Simulation summary

Compound & Space group & System & Method & Remark & Result \\
\hline
AlGaN$_2$ & - & slab cut parallel to the (010) plane, about 8 Å thick, with B for the outermost Ga & DFT (LDA) & - & electron affinity 4.31 eV \\
Bi$_2$AcLi$_3$(11-20) & P-3m1 & 9.5 Å film & optPBE-vdW & doubtful: it includes the strain energy of another functional's geometry & surface energy 0.69 J/m² \\